* tantalum iridium silicide Ta$_{2}$Ir$_{5}$Si (space group #139): DFT (r2SCAN) volume 14.9 Å³ per atom
* Bi$_{2}$Sb$_{3}$P$_{3}$ (space group #12): r²SCAN+rVV10 volume 28.9 Å³ per atom
* IrPtSnSiSb (space group #164), spin-unpolarized: r²SCAN+rVV10 volume 19.2 Å³ per atom
* BiSiTe3 (space group R-3): r²SCAN+rVV10 volume 33.6 Å³ per atom